| crystal | space group | system | functional | remark | result |
|---|---|---|---|---|---|
| AlN | - | P_{N} defect, charge state 0 | r2SCAN | such values missed their lab check, which had only other elements | aluminum 2p initial-state chemical shift in binding energy, referenced to the perfect lattice and averaged over the 3 atoms in the lower-valued of 2 distinct sets lying 2.2 Å from the centre of the defect -0.27 eV; initial-state ΔEB(Al 2p) w.r.t. perfect crystal (one atom at r = 2.2 Å from defect center, higher-valued of 2 site types at this r) -0.12 eV; initial-state ΔBE(Al 2p) vs. defect-free crystal (single atom at r = 3.1 Å from defect center) 0.30 eV |
| alpha-Al2O3 | R-3c | Ga on Al's site next to a vacancy of O, charge 0 | r2SCAN | such values missed their lab check, which had only other elements | initial-state Al 2p BE shift vs. pristine bulk (one atom at 2.3 Å from the defect center, lower-valued of 2 distinct environments there) 0.11 eV; initial-state ΔEB(Al 2p) w.r.t. perfect crystal (one atom at r = 2.3 Å from defect center, higher-valued of 2 site types at this r) 0.27 eV; initial-state ΔBE(Al 2p) vs. defect-free crystal (single atom at r = 2.5 Å from defect center) 0.26 eV; initial-state ΔBE(Al 2p) vs. defect-free crystal (single atom at r = 3.3 Å from defect center) -0.37 eV; initial-state ΔBE(Al 2p) vs. defect-free crystal (single atom at r = 4.6 Å from defect center) -0.32 eV |